Calculated properties

| compound | space group | method | result |
|---|---|---|---|
| MoB4 | No. 194 | r2SCAN+rVV10 | average volume per atom 8.2 Å^3/atom |
| Ir4B3H | No. 140 | DFT (PBEsol) | average volume per atom 10.2 Å^3/atom |
| ScV2O4 | No. 141 | DFT (r2SCAN) | shear modulus 48 GPa; modulus of elasticity in tension 134 GPa |
| Ir2Sn3 | No. 194 | DFT (r2SCAN) | average volume per atom 20.7 Å^3/atom |